Simulation summary

acidic hydrolysis of the SiC or SiCO cluster model Si(OH)3-CH2Si(OH)3 at its Si–C bond by H3O⁺ in the aqueous phase, 3 further explicit waters, etchant at 1 mol/L, dissociative path | ωB97M-V/C-PCM//B3LYP-D4 (remark: this method missed its lab check; the change with temperature is unreliable; probably too high, as the hydronium must stay beside the bond) | log10 of the Eyring rate per bond in s⁻¹ (80 °C, 1 mol/L of etchant) -13.5 | log10 of the Eyring rate per bond in s⁻¹ (160 °C, 1 mol/L of etchant) -10.6